Calculated properties

* ZrSnPt2S2Se6 in Pm, 2 + 2 superlattice: r²SCAN+D3(BJ) ρ_calc 6.878 g/cm3, nearest-neighbor distance averaged over all atoms 2.501 Å, a 6.288 Å, b-axis length 3.728 Å, c-axis length 23.51 Å, ∠(a, c) of the conventional cell 94.49 degrees
* Zr2NbVC2N2 in P2/m, 2 + 2 superlattice: HSE03+SOC calculated energy gap 0.00 eV